## N vacancy close to the interface between SiO₂ and the underlying Si₃N₄, d = 0.7 Å from interface 1 into a-Si₃N₄, local coordination 3 × Si
TASK results
remark: one site in one model; shallow levels aren't counted; the defect moves or rebonds away from this site
stable charge state q at EF = EV (amorphous Si₃N₄): 1 e
most stable charge state when EF lies at the CBM of a-Si₃N₄: -1 e